Simulation summary

* ordered Hf<sub>0.6</sub>Zr<sub>0.4</sub> [C2/m, #12]: PBE unit cell dimension a 19.59 Å, lattice parameter b 3.223 Å, unit cell dimension c 7.542 Å, ρ 10.42 g/cm^3, mean nearest-neighbour distance 3.141 Å, interaxial angle β in the conventional cell 106.0 deg